First-principles data

formula; space group; case; method; result
MgCd₆Te₇; Cm; Sb atom occupying a Cd lattice site (SbCd) (site 3 of 3), substitution level 1/12; hybrid DFT (HSE06); ΔE_sub 2.55 eV
TiWRh₃Co₃; P4̄m2; neutral Rh antisite on the Ti site (RhTi), 32-atom supercell, referenced to the pure elements; PET-OMat-S (machine-learned potential); E_f 2.78 eV
HfCu2; P6/mmm; (10-11) surface, 15.6 Å film; DFT (r2SCAN); calculated band gap 0.00 eV
Y₂Sc₄AlIn₃N₁₀; C2; -; DFT (r2SCAN); CBM effective mass 0.61 mₑ